Calculations on the reaction CCCCC* → CCC* + C2* on Al-terminated θ-CuAl2(001) with r2SCAN+rVV10//rev-vdW-DF2 (remark: not checked against measurements; the surface itself rearranges) yield a reaction energy (each species adsorbed separately) of 0.62 eV.
Calculations on wurtzite-type ZnO with beryllium substituted on 25% of the cation sites ((0001) layer biaxially strained by +3%, one Zn<sub>36</sub>Be<sub>12</sub>O<sub>48</sub> quasirandom cell, no configurational averaging) with LDA (remark: not checked against measurements) yield an electromechanical coupling kt² of 13.1 %.